Computed values

ZnO in the layered hexagonal phase constrained to stay flat, with S replacing 8.33% of the anions, relaxed lattice, Zn$_{48}$O$_{44}$S$_4$ simulation cell / DFT (PBEsol) (remark: not checked against measurements) / unit-cell edge length a: 3.442 Å / cell parameter c: 4.636 Å
wurtzite InN (space group P63mc), Mo on In's site, charge +3, no free-carrier scattering, averaged over directions / r2SCAN + T-matrix and Boltzmann transport (remark: this method missed its lab check on dopants that give free carriers; the defect's scattering is probably a little low; the change in the bonds probably reaches beyond the atoms calculated) / lattice thermal conductivity at 300 K for a defect concentration of 1 × 10¹⁷ cm⁻³: 117 W/mK / lattice thermal conductivity (LTC) with 1 × 10^18 defects/cm^3 at T = 300 K: 115 W/mK / lattice thermal conductivity κ$_l$ (300 K, 1e19 defects/cm³): 95.9 W/mK / κ$_{latt}$(300 K) at a defect concentration of 1×10²⁰ cm⁻³: 52.8 W/mK / k$_L$ (300 K, defect conc. 1e21 cm⁻³): 20.5 W/mK
Rh_4 cluster on the bare (0001) surface of hexagonal La$_2$O$_3$, lowest-lying isomer found, unreacted with the support / r2SCAN+rVV10 (remark: this method missed its lab check) / binding energy per atom relative to isolated adatoms (positive = bound): 1.12 eV / reaction energy for cluster(N) → cluster(N−1) + isolated adatom, all adsorbed: 1.83 eV / formation energy per metal atom (reference: bulk metal): 2.26 eV / energy released per atom on forming the adsorbed cluster from free gas-phase atoms (positive if exothermic): 3.53 eV / E_2 + E_2 − E$_N$ (adsorbed clusters, N the total number of atoms): 2.59 eV
O vacancy–H complex in the interface region of Al$_2$O$_3$ on the As-terminated (001) surface of In$_{0.5}$Ga$_{0.5}$As, 1.8 Å from the upper As-terminated (001) face of In$_{0.5}$Ga$_{0.5}$As, interface 1, into amorphous Al$_2$O$_3$ / HISS (remark: one site in one model; the same calculation in HSE06 missed its lab check) / E(+1/-1) − E$_V$, with E$_V$ of In$_{0.5}$Ga$_{0.5}$As: 0.69 eV
solid Mg(tmeda)(hfac)2, molecular crystal, SG C2/c, 2 f.u./primitive cell / r2SCAN-D4//rev-vdW-DF2 (remark: the same calculation in rev-vdW-DF2 missed its lab check on differences between like compounds) / enthalpy of sublimation at 298 K: 109.5 kJ mol⁻¹
gas-phase reaction Co(OAc)3 → Co(OAc)2 + OAc / a collision-limit estimate on r2SCAN-D4//PBE0-D3(BJ) (remark: not checked against measurements) / upper bound on log10(k∞/s⁻¹) at 400 °C: 1.3
wurtzite AlN (space group P63mc), Cr on Al's site, charge -1, spin 2, about C3v symmetry / PBEsol on HSE06 geometries / N↑ − N↓ summed over all Al atoms: 0.25 electrons / N↑ − N↓ summed over all Cr atoms: 3.40 electrons / N↑ − N↓ summed over all N atoms: 0.35 electrons
reaction cyclo[CH$_2$CHCHCH$_2$CHCHCHCH]* → cyclo[CCH$_2$CHCHCHCHCH$_2$CH]* + H* on Al/Cu-terminated θ-CuAl$_2$(101) / rev-vdW-DF2 (remark: this method missed its lab check; the surface itself rearranges) / activation barrier relative to the adsorbed reactant: 1.13 eV